First-principles data

* Hf4S3Se4Te [Pm], neutral Li interstitial, 24-atom cell, from the pure elements: DFT (LDA) (remark: doubtful: it includes the strain energy of another functional's geometry) E_form -1.75 eV